Sr2Mg2ZnHg3Si4 (Cm, No. 8) by WC → D(E) averaged from about 0.4 eV below to about 0.4 eV above EF 0.209 states/eV per atom
Sn2TeSe6 (C2/m) by hybrid DFT (HSE06) → theoretical bandgap 0.62 eV